Simulation summary

| Crystal | Symmetry | Theory | Remark | Result |
|---|---|---|---|---|
| tetragonal Hf3Ni2Ru | P4/mmm | r2SCAN | metallic, and in good metals electrons carry most of the heat | K/G 2.96; P-wave velocity VP 4.44 km s⁻¹; transverse acoustic velocity 2.14 km s⁻¹; average speed of sound 2.41 km s⁻¹; Debye temperature TD 283 K; minimum lattice thermal conductivity 0.76 W/mK |
| orthorhombic AgBaHoSSe2 | Cmcm | r2SCAN+rVV10 | - | formation enthalpy -1.9 eV/atom |
| monoclinic Mg8Pd2Sn | C2/m | r2SCAN | - | ε1 at 633 nm -22; imaginary permittivity ε″ at 633 nm 20 |
| monoclinic Ta6Ti2V | C2/m | r2SCAN | - | formation enthalpy 0.1 eV/atom |